Formula & Space group & System & Method & RPBE E_ads(N₂, molecular) [eV] \\
\hline
(101̄2)-oriented hexagonal CoH₂NiTh surface & P6₃/mmc, #194 & - & RPBE & -0.42 \\
(211)-oriented cubic Ge₆Os₇Sc₄ surface & Im3̄m, #229 & - & RPBE & -0.62 \\
(011)-oriented monoclinic Mo₂P surface & P2₁/m, #11 & - & RPBE & -0.75 \\
LuRhAl & Pnma & (101) surface & RPBE & -0.22 \\